* baddeleyite-type hafnium oxide, Si-on-Hf substitution, neutral charge state, relaxed off-site Si configuration: r2SCAN d(Si–O) for the 4th closest O atom among the neighbours of Si and of its initial site 1.73 Å, k_stretch(Si–O) for the 4th closest O to Si among those adjacent to it or to its initial site 10.3 eV/Å², d(Si–O) for the 5th closest O atom among the neighbours of Si and of its initial site 2.66 Å, k_stretch(Si–O) for the 5th closest O to Si among those adjacent to it or to its initial site -3.2 eV/Å², d(Si–O) for the 6th closest O atom among the neighbours of Si and of its initial site 2.79 Å, k_stretch(Si–O) for the 6th closest O to Si among those adjacent to it or to its initial site -2.7 eV/Å²